{"formula": "ZrSnO4", "sg": "Cmmm, orthorhombic", "case": "-3% (010) biaxial strain, out-of-plane dimension fixed", "xc": "rigid-ion Morse (force field)", "energy relative to the unstrained cell [meV/atom]": 48.74, "mean in-plane stress, positive in tension [GPa]": -22.84}
{"formula": "trigonal tellurium", "sg": "P3221, trigonal", "case": "[1-100] axis strained by -4.5%, remaining dimensions unchanged", "xc": "DFT-LDA", "energy relative to the unstrained cell [meV/atom]": 14.32, "uniaxial stress, positive in tension [GPa]": -3.443}
{"formula": "Sr2CaTi2O7", "sg": "I4mm, tetragonal", "case": "[001]–[110] shear strain: +2.25%", "xc": "rigid-ion Morse (force field)", "energy relative to the unstrained cell [meV/atom]": 1.319, "shear stress [GPa]": 1.484}
{"formula": "MnCo4Ni3", "sg": "P-4m2, tetragonal", "case": "+1% uniaxial strain parallel to [001]", "xc": "MEAM (force field)", "energy relative to the unstrained cell [meV/atom]": 0.541, "uniaxial stress, positive in tension [GPa]": 1.558}